Calculated properties

Q: What does PBE give for the (010) orthorhombic VWSi$_4$ surface (space group Cmmm) (slab thickness = 7.8 Å) (remark: doubtful: it includes the strain energy of another functional's geometry)?
A: The surface energy is 2.32 J m⁻².

Task: estimate the PET-OMat-S+D3(BJ) (machine-learned potential) result for the (010) monoclinic cadmium tetraphosphide surface (space group P2$_1$/c) (slab thickness = 5.1 Å) (remark: doubtful: the cells may differ in a second way, such as a distortion that only some of them made, so their differences needn't come from the stated change).
Answer: surface energy 1.06 J m⁻²